First-principles data

We ran ωB97M-V/SMD//B3LYP-D4 on the aqueous cleavage of the Si-O bond of Si(OH)-O at a corner of the prism Si6O9, on the edge between its two triangles, whose other corners bear H (a cluster model of SiO2) by H3PO4 (explicit solvation by 3 further H2O, 1 mol dm⁻³ etchant, by an associative mechanism) (remark: this method missed its lab check) and found that its reactant-complex free energy at 25 °C, referenced to the free reactants is 18.0 kJ mol⁻¹, its ΔG‡(TS1) vs. separated reactants (Si–O formation, 25 °C) is 53.1 kJ mol⁻¹, its ΔG(INT) vs. separated reactants (adduct, 25 °C) is 44.6 kJ mol⁻¹, its G(TS2) − ΣG(isolated reactants) for Si–O bond breaking with 2 H transfers at 25 °C is 86.8 kJ mol⁻¹ and its relative Gibbs energy of the post-reaction complex (25 °C, separated reactants as zero) is 27.1 kJ mol⁻¹. When a surface Si atom (bonded to 4 Ni and Si, and to C of the adsorbate; level with the adsorbate-free surface's top heavy atom; one of 2 alike) beside reacted GaMe3 (split into CH3Ga (on Ni and Si) and 2 × CH3 (on Si)) on bare (010) surface of NiSi (space group Pnma, b < a and b < c) (surface concentration Γ = 0.89 nm⁻²) is calculated with r²SCAN ΔSCF on r²SCAN+rVV10 geometries (remark: its lab check passed, but had no case like this; the thin slab distorts; the surface is metastable, as it has a lower form; other products may be lower), the Si 2p3/2 core-level binding energy (CLBE, Fermi-level reference, aligned to one measured peak) is 99.30 eV, the silicon 2p3/2 core-electron binding energy shift (ΔCEBE) from the same level in the substrate is -0.27 eV, the initial-state contribution to the Si 2p3/2 core-level shift relative to the substrate peak is -0.40 eV and the Si 2p3/2 final-state shift vs. the substrate line is 0.13 eV. We ran r²SCAN+rVV10//rev-vdW-DF2 on C-precovered Mo(321) (9.0 C per nm²) with adsorbed CN (surface cell area 1.11 nm²) (remark: the same calculation in rev-vdW-DF2 missed its lab check on clean surfaces; the surface itself rearranges; the layer rearranges into a higher form than its reference, and a lower one may exist; the search may have missed a lower arrangement of the layer; may include a further rebuilding of the surface) and found that its reaction energy to form it from the gases CH4, NH3 and H2 is 1.21 eV and its change in adsorption energy relative to the clean surface (positive = weaker binding) is 0.74 eV. When an O atom (bonded to 1 In and 2 Ga at 1.81 to 2.25 Å) in non-crystalline InGaZnO4 (defect-free, melt-quenched sample 5) is calculated with LAK on r²SCAN geometries (remark: such values missed their lab check; a learned potential made the glass), the electric quadrupole coupling constant C_Q of the O-17 nucleus is 5.23 MHz.